First-principles data

Calculations on the reaction Ru(hfac)2(CO)2* + O* → Ru(CF3C(O)CC(CF3)O)(hfac)(CO)2* + OH* on Ru(0001) (hfac: hexafluoroacetylacetonate) with rev-vdW-DF2 yield a length of the breaking C-H bond in the transition state of 1.57 Å, a H–O distance in the transition state, forming bond of 1.14 Å, a magnitude of the imaginary vibrational wavenumber at the saddle point, slab kept rigid of 994 cm-1, a q_ads(TS), net Bader charge of -2.43 e and a change in forward activation energy on including zero-point energy of -0.16 eV.
With r²SCAN+rVV10 on r²SCAN geometries, we obtain for cleavage along the (10-10) plane of zinc monoxide (ZnO) (space group P63mc, hexagonal) (WZ, layer spacing at cut 1.87 Å, both faces Zn–O terminated) (remark: not checked against measurements) a relaxed W_sep (1×1 cell, total for the two surfaces) of 2.55 J/m², a sum of the unrelaxed surface energies of the two cleavage faces (γ1 + γ2) of 3.28 J/m² and an ideal cleavage strength (rigid separation, estimated at the opening where the r2SCAN stress peaks) of 24.6 GPa.
With transition-state theory on HSE06-D3(BJ)//r²SCAN+rVV10, we obtain for the reaction C3H9Si* + H2 → C3H10Si + H* at a full inhibitor layer of hexamethyldisilazane (bound by SiMe3(NHSiMe3) + H* → SiC3H9* + SiC3H11N; 2.7 per nm²) on a-Al2O3 (7.2 OH/nm²) (in-plane cell area 1.11 nm², pressure of the gas 10 Pa) (remark: r2SCAN+rVV10 missed its lab check on layers' densities and losses; one patch of a glass that a learned potential made; the slab has a lower form; with estimated vibrations) a log10 of the rate constant from the adsorbed state in s⁻¹ at 250 °C of -10.8.
Calculations on interstitial H in W (space group Im-3m) (in the lowest form on its migration path) with RPBE (remark: the same calculation in PBEsol missed its lab check) yield a lowest principal value of the force dipole tensor (positive when it dilates the crystal) of 4.9 eV, a second-largest principal component of the elastic dipole tensor (positive if the defect expands the lattice) of 5.1 eV and a maximum eigenvalue of the elastic dipole tensor Pij (positive = expansive) of 5.1 eV.
Calculations on a vacuum-separated Hf0.5Zr0.5O2 (011) slab containing 8 cation layers and constructed from the monoclinic structure (space group P21/c) (alternating planes of hafnium and zirconium, subjected to a biaxial strain of -3%, pristine surfaces) with r²SCAN+rVV10 (remark: not checked against measurements) yield a separation of cation layers 1 and 2 (layer 1 at the face with the higher vacuum level) of 1.496 Å, a separation of cation layers 2 and 3 (layer 1 at the face with the higher vacuum level) of 2.150 Å, a separation of cation layers 3 and 4 (layer 1 at the face with the higher vacuum level) of 1.634 Å, a separation of cation layers 4 and 5 (layer 1 at the face with the higher vacuum level) of 2.143 Å, a separation of cation layers 5 and 6 (layer 1 at the face with the higher vacuum level) of 1.630 Å and a separation of cation layers 6 and 7 (layer 1 at the face with the higher vacuum level) of 2.145 Å.
With r²SCAN+SOC + Boltzmann transport with a constant mean free path, we obtain for NaPd3O4 (space group Pm-3n) (r2SCAN structure) (remark: not checked against measurements) a transverse ordinary magnetoresistance Δρ/ρ0 (three-axis mean, B × mean free path = 100 T·nm) of 0.90 %, a transverse ordinary magnetoresistance Δρ/ρ0 (three-axis mean, B × mean free path = 1000 T·nm) of 32 %, a longitudinal Lorentz-force magnetoresistance Δρ/ρ0 (three-axis mean, B × mean free path = 100 T nm) of 0.15 % and a longitudinal Lorentz-force magnetoresistance Δρ/ρ0 (three-axis mean, B × mean free path = 1000 T nm) of 2.7 %.
With DFT-r2SCAN, we obtain for a Ga atom (bonded to 4 O; 3.42 Å from the defect) at an O vacancy (charge 0; the missing O was bonded to 2 In and 1 Ga; nearest metals Ga at 1.9 Å, In at 1.9 Å, In at 2.4 Å, Zn at 3.3 Å and Zn at 3.4 Å) in low-density non-crystalline InGaZnO4 (mass density 4.75 g/cm³) (remark: such values missed their lab check; a learned potential made the glass; the structure isn't a minimum in HSE06; the sign means little, as η is near 1) a ⁷¹Ga NMR quadrupolar coupling parameter C_Q of 11.9 MHz and an EFG asymmetry parameter η of 1.
Calculations on the short-circuited Pd/PbTiO3/Pd heterostructure (tetragonal P4mm film, all layers (001)-oriented) (17 cation planes thick, ending in PbO, fcc Pd strained to fit the film, abrupt single-domain model) with RPBE on r²SCAN+rVV10 geometries (remark: the same calculation in HSE06 missed its lab check) yield an electron barrier Φe at the interface with negative bound polarization charge of 1.28 eV, a Schottky barrier for electrons ΦBn (P toward the contact) of 0.55 eV, a p-type Schottky barrier with polarisation pointing away from the interface of 0.48 eV and a hole barrier height for polarization directed toward the interface of 1.21 eV.
Calculations on interstitial P in α-quartz SiO2 (space group P3221) (in the lowest form on its migration path) with DFT-HSE06 (remark: a rival form or path lies close; not checked against measurements) yield a ΔV_rel (q = -1, EF = EV) of 40.3 Å^3 and an Ω_rel for q = -1 with EF at the conduction-band minimum of 23.5 Å^3.
Calculations on a Ga atom (bonded to 4 O; 3.64 Å from the defect) at interstitial H (charge -1; as a hydroxyl; nearest metals Ga at 2.6 Å, Ga at 2.6 Å, Ga at 2.8 Å, Ga at 2.9 Å and Ga at 3.1 Å) in Ga2O3 in the amorphous phase with LAK on r²SCAN geometries (remark: such values missed their lab check; a learned potential made the glass; metals trap two of the electrons, and in HSE06 such forms are almost never as stable as charge +1; includes a lasting rearrangement of the glass) yield a ⁷¹Ga NMR quadrupolar coupling parameter C_Q of -20.7 MHz.
Calculations on the palladium–hydrogen complex (Pd_Si–H_i) in diamond cubic elemental silicon (space group Fd-3m, cubic) (spin-polarized, total moment 0 μB at charge state +1 and 1 μB at charge state 0) with DD-r²SCAN yield a mass-weighted lattice relaxation ΔQ between the +1 and 0 charge states of 2.04 amu^½ Å and a max. atomic displacement, +1/0 of 0.39 Å.
With HSE06 on r²SCAN geometries, we obtain for one excess La atom in organosilicate low-k dielectric (SiCOH) with 1/4 of bridges as CH2 (charge q = +1, EF − E_VBM = Eg/2, mean of the per-cell minimum-energy sites) (remark: not checked against measurements; the glass is a bond-switching model) a solution energy referenced to the isolated La atom of -4.22 eV.
Calculations on ZrO2 in the antipolar Pbca structure with a cation-site Sn doping level of 18.8% (zero stress, one Zr26Sn6O64 special quasirandom structure (SQS)) with DFT-r2SCAN (remark: not checked against measurements) yield a total energy relative to the ferroelectric orthorhombic phase (Pca21) of 2.7 meV per formula unit.
Calculations on the fluorine–silicon complex (F_O–Si_Hf) in m-hafnium(IV) oxide (charge +1, on the O site with 3 Hf at 2.04 to 2.14 Å, atom: F with 2 Hf at 2.12 to 2.22 Å, 3 O at 2.54 to 2.75 Å and 1 Si at 2.57 Å, part of the defect) with HSE06 ΔSCF on r²SCAN geometries (remark: such values missed their lab check, which had only other elements) yield a F 1s XPS chemical shift vs. F on the O site (q = +1) of -1.12 eV.
Calculations on cleavage of SiH3SiH* into SiH3* and SiH* on PtSi(011) terminated by Si (axis convention b < a < c) with harmonic transition-state theory on r²SCAN+rVV10//rev-vdW-DF2 (remark: the same calculation in rev-vdW-DF2 missed its lab check on barriers) yield a log10(kf/s⁻¹) at 200 °C of 8.9, a log10(kf/s⁻¹) at 300 °C of 9.6, a log10(kf/s⁻¹) at 400 °C of 10.0 and a log10 of the reverse rate constant in s⁻¹ at 300 °C, per site at unit coverages of 4.7.
With transition-state theory on RPBE//r²SCAN+rVV10, we obtain for the reaction AsH3(g) + Cl* → AsH2* + HCl(g) (exchange with a surface group; the molecule's H atom bonds to the surface group's Cl atom, and the rest of the molecule stays on the surface) at a surface In atom on otherwise clean mixed-dimer InP(001)-(2×4) surface (adjacent P-H group, surface supercell of 2.77 nm²) (remark: not checked against measurements; the barrier may be largely the molecule's release from another site; the products lie above the transition state) a log10 of the rate in s⁻¹ per unoccupied site for gas-phase reactant at 1 Torr crossing the barrier at 400 °C of -5.0, a log10 of the rate in s⁻¹ per unoccupied site for gas-phase reactant at 1 Torr crossing the barrier at 550 °C of -3.7 and a log10 of the rate in s⁻¹ per unoccupied site for gas-phase reactant at 1 Torr crossing the barrier at 700 °C of -2.8.